First-principles data

According to HSE06, Sc_Ga-N_i in wurtzite gallium nitride (P63mc) (charge +1, spin 1, about Cs symmetry, nucleus: Ga with 4 N at 1.90 to 1.98 Å, 2.71 Å from the atom with the most spin, mean of 2 alike) has a nuclear quadrupole coupling constant (NQCC) of gallium-69 of 46.6 MHz, a ηQ of 0.20, a spin density integrated over the atom's Voronoi cell of 0.036 electrons, a s-orbital spin population in the atom's PAW sphere of 0.007 electrons, a p contribution to the site's PAW-sphere spin magnetisation of 0.028 electrons and a Nd↑ − Nd↓ in the atom's PAW sphere of 0.012 electrons.